Simulation summary

According to DFT (PBEsol), YInN2 (Cmmm, no. 65) has a density of 7.142 g/cm^3, an average nearest-neighbour interatomic distance of 2.341 angstrom, an a of 6.713 angstrom, a unit cell dimension b of 13.34 angstrom, a c of 4.812 angstrom and a mean distance d_avg of the 6 nearest atoms from the Y site of 2.389 angstrom.

At the DFT (PBEsol) level, In2GaP2Sb (P3m1, no. 156) shows a density of 5.060 g/cm^3, an average nearest-neighbour interatomic distance of 2.507 angstrom, an a of 4.194 angstrom, a c of 10.41 angstrom and a mean distance d_avg of the 4 nearest atoms from the P site of 2.510 angstrom.

At the DFT (PBE) level, GeZrTiO6 (P3m1, no. 156) shows a density of 5.641 g/cm^3, an average nearest-neighbour interatomic distance of 2.039 angstrom, an a of 3.530 angstrom, a c of 8.396 angstrom and a mean distance d_avg of the 8 nearest atoms from the Ge site of 2.094 angstrom.

At the DFT (PBEsol) level, RbCuVN2 (P-4m2, no. 115) shows a density of 4.822 g/cm^3, an average nearest-neighbour interatomic distance of 2.156 angstrom, an a of 3.503 angstrom, a c of 6.398 angstrom and a mean distance d_avg of the 6 nearest atoms from the Rb site of 2.987 angstrom.

At the DFT (PBE) level, CaPbHfTiO6 (P-42c, no. 112) shows a density of 7.381 g/cm^3, an average nearest-neighbour interatomic distance of 2.114 angstrom, an a of 5.598 angstrom and a c of 8.179 angstrom.

At the DFT (PBEsol) level, KLiMn2O4 (Pmm2, no. 25) shows a density of 3.771 g/cm^3, an average nearest-neighbour interatomic distance of 1.980 angstrom, an a of 2.862 angstrom, a unit cell dimension b of 4.771 angstrom, a c of 7.093 angstrom and a mean distance d_avg of the 6 nearest atoms from the K site of 2.630 angstrom.

According to r2SCAN meta-GGA, TlCu7O4 (P2/m) has a density of 6.823 g/cm^3, an average nearest-neighbour interatomic distance of 1.907 angstrom, an a of 4.322 angstrom, a unit cell dimension b of 5.935 angstrom, a c of 6.886 angstrom and an interaxial angle β in the conventional cell of 100.7 degrees.

At the DFT (PBEsol) level, ScAlAs2 (Pnma, no. 62) shows a density of 4.809 g/cm^3, an average nearest-neighbour interatomic distance of 2.599 angstrom, an a of 5.467 angstrom, a unit cell dimension b of 5.318 angstrom, a c of 10.54 angstrom and a minimum distance from Al to any other atom of 2.570 angstrom.

At the DFT (PBE) level, ordered Ga0.5Al0.5Sb (P-4m2, no. 115) shows a density of 4.685 g/cm^3, an average nearest-neighbour interatomic distance of 2.695 angstrom, an a of 4.405 angstrom, a c of 6.215 angstrom and a mean distance d_avg of the 4 nearest atoms from the Sb site of 2.695 angstrom.

At the DFT (PBEsol) level, chromium disulfide (CrS2) (Pa-3, no. 205) shows a density of 4.330 g/cm^3, an average nearest-neighbour interatomic distance of 2.332 angstrom, an a of 5.626 angstrom and a mean distance d_avg of the 6 nearest atoms from the Cr site of 2.332 angstrom.

At the DFT (PBEsol) level, GaAlNAs (P3m1) shows a density of 4.799 g/cm^3, an average nearest-neighbour interatomic distance of 2.084 angstrom, an a of 3.521 angstrom, a c of 5.985 angstrom and a mean distance d_avg of the 4 nearest atoms from the As site of 2.363 angstrom.

At the DFT (PBE) level, ZnSc2PbO6 (P-6m2, no. 187) shows a density of 5.875 g/cm^3, an average nearest-neighbour interatomic distance of 2.068 angstrom, an a of 3.619 angstrom, a c of 11.43 angstrom and a mean distance d_avg of the 7 nearest atoms from the Sc site of 2.294 angstrom.

When LaSe (Fm-3m) is measured, a = 6.06 Å (rock-salt). According to DFT (PBE), rock-salt LaSe (Fm-3m) has a density of 6.363 g/cm^3, an average nearest-neighbour interatomic distance of 3.052 angstrom, an a of 6.104 angstrom and a mean distance d_avg of the 6 nearest atoms from the Se site of 3.052 angstrom.

According to DFT (PBEsol), Ba2SnTiO6 (Fm-3m) (-3% uniaxial strain along [110]) has a density of 6.777 g/cm^3, an average nearest-neighbour interatomic distance of 2.138 angstrom, a minimum first-shell distance around Sn of 2.059 angstrom, a maximum distance from Sn to its first-shell neighbors of 2.097 angstrom and a ⟨ε⊥⟩ of 0.758 %.

According to DFT (PBE), AgCoAl (R3m, no. 160) has a density of 7.379 g/cm^3, an average nearest-neighbour interatomic distance of 2.545 angstrom, an a of 2.822 angstrom and a mean distance d_avg of the 12 nearest atoms from the Co site of 2.710 angstrom.

According to DFT (PBE), Mn3Fe3O8 (R-3m) (remark: not the ground state) has a density of 4.941 g/cm^3, an average nearest-neighbour interatomic distance of 1.984 angstrom, an a of 6.011 angstrom, a c of 14.83 angstrom and a mean distance d_avg of the 6 nearest atoms from the Fe site of 2.072 angstrom.